Simulation summary

Formula, Space group, System, Theory, Result, experiment
HfTiSi, "P-62m, hexagonal", -, DFT-PBEsol, D(E) averaged from about 0.2 eV below to about 0.2 eV above EF 0.520 states/eV per atom; isotropic shear modulus μ (Hill approximation) 94.39 GPa; Young's modulus (Voigt–Reuss–Hill average) 234.8 GPa; C11 281.8 GPa; C12 80.35 GPa; C13 111.8 GPa, -
Mo6IrAl, "P4/mmm, tetragonal", -, DFT-r2SCAN, D(E) averaged from about 0.2 eV below to about 0.2 eV above EF 0.778 states/eV per atom, -
SrNi2Cd, R-3m, -, TM, D(E) averaged from about 0.2 eV below to about 0.2 eV above EF 0.574 states/eV per atom, -
BeSiB, "F-43m, cubic", on the lattice of BeAlB, HISS, D(E) averaged from about 0.2 eV below to about 0.2 eV above EF 0.307 states/eV per atom; mean Fermi speed 11.32 10⁵ m/s, -
MoRu2Co, "P4/mmm, tetragonal", -, PBEsol+SOC, D(E) averaged from about 0.2 eV below to about 0.2 eV above EF 0.903 states/eV per atom, -
PdNiAgSn, I-4m2, on the lattice of PdNiCuSn, HSEsol, D(E) averaged from about 0.2 eV below to about 0.2 eV above EF 0.322 states/eV per atom; largest atomic spin magnetic moment 0.083 μB, -
tetrataenite (NiFe), -, +1.5% biaxial strain in the (110) plane, DFT (LDA), D(E) averaged from about 0.2 eV below to about 0.2 eV above EF 0.832 states/eV per atom; spin polarization P close to the Fermi level -1.92 %; largest atomic spin magnetic moment 2.268 μB; total energy per atom referenced to zero strain 3.826 meV/atom; mean in-plane stress σ∥ (positive = tensile) 3.744 GPa, "unstrained Fe0.5Ni0.5 (alloy, Fm-3m): ordered moment = 2.54 μB (single crystal, for Fe, 300 K, disordered, neutron scattering)"
TaMo4, "I4/m, tetragonal", +2.4% biaxial strain in the (001) plane, DFT-PBEsol, D(E) averaged from about 0.2 eV below to about 0.2 eV above EF 0.514 states/eV per atom; total energy per atom referenced to zero strain 28.45 meV/atom; mean in-plane stress σ∥ (positive = tensile) 11.46 GPa, -
orthorhombic ruthenium diboride, -, -0.5% biaxial strain in the (100) plane, DFT-PBEsol, D(E) averaged from about 0.2 eV below to about 0.2 eV above EF 0.221 states/eV per atom; total energy per atom referenced to zero strain 0.961 meV/atom; mean in-plane stress σ∥ (positive = tensile) -3.399 GPa, -
Co3In2B2, Cmmm, -, DFT (LDA), D(E) averaged from about 0.2 eV below to about 0.2 eV above EF 0.693 states/eV per atom; largest atomic spin magnetic moment 0.000 μB, -
V5Mo, "P-3m1, trigonal", +2.4% biaxial strain in the (0001) plane, WC, D(E) averaged from about 0.2 eV below to about 0.2 eV above EF 1.383 states/eV per atom, -
Ga2Al2PN3, "P3m1, trigonal", -, DFT-HSE06, D(E) averaged from about 0.2 eV below to about 0.2 eV above EF 0.039 states/eV per atom, -